compound & space group & method & magnetization M [Bohr magnetons per atom] \\
\hline
Ca2Bi2SiO4(PO4)2 & #1 & r2SCAN+rVV10 & 0.00 \\
LaMnNi2 & #166 & DFT (r2SCAN) & 0.00 \\